{"compound": "amorphous HfO2 with 6.7 OH per nm²", "system": "reaction [C2H5O]* + Hf(MeCp)2Me(OMe) → Me* + [C2H5O]Hf(MeCp)2(OMe) (Hf(MeCp)2Me(OMe) = methoxo(methyl)bis(methylcyclopentadienyl)hafnium) at a full inhibitor layer of ethanol (bound by EtOH + OH* → C2H5O* + H2O; 5.9 per nm²), less one molecule per cell,, 1.19 nm² cell", "method": "HSE06-D3(BJ)//r2SCAN+rVV10", "remark": "not checked against measurements; from a constrained structure, not a true saddle; one patch of a glass that a learned potential made", "transition-state energy (relative to the separated reactants) [eV]": 1.82, "activation barrier (from the adsorbed state) [eV]": 2.86}
{"compound": "TiN(111), with a full layer of O in the places of the next N, and H on one O in three, carrying the product of Ru(chd)(CO)3 → Ru(chd)(CO)2* + CO", "system": "reaction Ru(chd)(CO)2* + H2 → RuH(CO)2(chd·H)* (and then RuC8H10O2 leaves to the gas), 0.93 nm² cell", "method": "rev-vdW-DF2//r2SCAN+rVV10", "remark": "not checked against measurements; a higher saddle may lie on the way; an unconfirmed saddle", "activation barrier (from the adsorbed state) [eV]": 0.52, "transition-state energy (relative to the separated reactants) [eV]": 0.40}
{"compound": "OH-terminated amorphous SiO2 (4.1 OH nm⁻²)", "system": "reaction CoCp(CO)2 → Co(C5H5)(CO)* + CO (CoCp(CO)2 = dicarbonyl(cyclopentadienyl)cobalt) at a full inhibitor layer of bis(dimethylamino)dimethylsilane (bound by SiMe2(NMe2)2 + H* → SiC4H12N* + C2H7N; 2.1 per nm²), 1.45 nm² surface unit cell", "method": "r2SCAN+rVV10", "remark": "its electronic state is in doubt; one patch of a glass that a learned potential made; the slab has a lower form", "Bader charge of the reacting O atom at the transition state [e]": -1.42, "Bader charge of the reacting Co atom at the transition state [e]": 0.80, "Bader charge of the reacting C atom at the transition state [e]": 1.06}